First-principles data

crystal & symmetry & theory & reflectance (450 nm) [%] & reflectance (550 nm) [%] & reflectance (633 nm) [%] & reflectance (650 nm) [%] \\
\hline
HfAgAu$_4$ & C2/m & DFT-r2SCAN & 48 & 43 & 42 & 42 \\
La$_2$Pt$_8$Sn & Amm2 & DFT-r2SCAN & 51 & 56 & 60 & 60 \\
Pt$_4$Ge$_3$Si & Pm & DFT-r2SCAN & 54 & 47 & 47 & 47 \\
LaYPdAu & F-43m & DFT-r2SCAN & 48 & 40 & 36 & 35 \\
Y$_5$Ru$_3$Ga$_2$ & I2$_1$3 & DFT-r2SCAN & 53 & 52 & 51 & 51 \\
bcc lithium & - & DFT-r2SCAN & 96 & 97 & 97 & 97 \\
Hf$_6$CoGe$_2$ & P-62m & DFT-r2SCAN & 48 & 49 & 55 & 55 \\
ZrRuAu$_2$ & P4/mmm & DFT-r2SCAN & 69 & 66 & 65 & 64 \\
Ba$_3$Au$_3$P$_2$ & Cmcm & r2SCAN+rVV10 & 39 & 44 & 42 & 41 \\
La$_2$GaSi$_3$ & Pmm2 & DFT-r2SCAN & 40 & 50 & 60 & 61 \\
Ni$_4$AuZn$_3$ & Pmma & DFT-r2SCAN & 47 & 55 & 59 & 60 \\
BaPtTe & P-6m2 & r2SCAN+rVV10 & 41 & 45 & 38 & 37 \\
NiPdB & P2$_1$/m & DFT-r2SCAN & 56 & 53 & 55 & 56 \\
CsCl-type LuAu & - & DFT-r2SCAN & 31 & 43 & 65 & 71 \\
Sc$_3$InN$_2$ & P6$_3$/mmc & DFT-r2SCAN & 31 & 48 & 52 & 52 \\
NiRhZnIn & Pmmm & DFT-r2SCAN & 45 & 55 & 57 & 57 \\
Hf$_2$Rh$_5$Au & Pbam & DFT-r2SCAN & 57 & 47 & 44 & 46 \\
Ca2Mg2Cu & Cmc21 & DFT-r2SCAN & 68 & 78 & 77 & 77 \\
CrIrPd$_2$ & P4/mmm & DFT-r2SCAN & 62 & 64 & 72 & 73 \\
YNi$_4$As & Cmmm & DFT-r2SCAN & 48 & 55 & 61 & 62 \\
MnPt$_3$ & P6$_3$/mmc & DFT-r2SCAN & 55 & 58 & 60 & 61 \\
Pd$_2$TaAl & P4/mmm & DFT-r2SCAN & 36 & 52 & 60 & 60 \\
Zr$_3$Pd$_2$ & P4/mbm & DFT-r2SCAN & 47 & 58 & 61 & 61 \\
BaCu$_2$Ga$_2$ & I4/mmm & DFT-r2SCAN & 52 & 57 & 64 & 65 \\